formula & symmetry & functional & result \\
\hline
La$_{2}$Rh$_{4}$P$_{3}$ & P$\bar{6}$2m & r2SCAN & weighted surface energy of the Wulff shape 1.08 J/m²; proportion of the equilibrium particle surface occupied by the dominant facet type 41 %; equilibrium crystal shape (ECS) flatness 1; elongation of the equilibrium crystal habit 1.17; sphericity Ψ of the equilibrium particle shape 0.95; formation energy of a 5 nm nanoparticle -1.020 eV/atom \\
HfSnO$_{3}$ & R$\bar{3}$ & r2SCAN+rVV10 & magnetization M 0.00 μB per atom \\